{"formula": "Hf1 Sb1 Te1", "sg": "Immm", "xc": "r²SCAN+rVV10", "absorption cross section per unit volume of a small sphere in water from 400 to 700 nm [μm²/μm³]": 11, "absorption cross section per unit volume of a small sphere in water from 700 to 1350 nm [μm²/μm³]": 4.8}